Calculated properties

[HSE06] ordered Ta0.8125Nb0.1875 (space group Amm2), neutral point defect V_Nb (next to 2 Nb and 6 Ta), cell size N_atoms = 32 (remark: doubtful): N(E) within ~0.4 eV of E_F = 0.973 states/eV per atom
[HSE06] Ba2Ag4Sn3Bi (space group P-4m2), In substituting for Sn (4-fold site), 1 in 12: N(E) within ~0.4 eV of E_F = 0.395 states/eV per atom
[WC] MgSc3N (space group P1), neutral point defect V_Sc (site 3 of 6), cell size N_atoms = 30: N(E) within ~0.4 eV of E_F = 0.993 states/eV per atom
[OFR2] Ba2CaMnO6 (space group Fm-3m), point defect Fe_Mn, substitution level 1/4: N(E) within ~0.4 eV of E_F = 0.692 states/eV per atom, spin polarization P close to the Fermi level = 33.08 %, total spin moment per cell = 6.932 μB, largest single-site spin moment (m_max) = 2.275 μB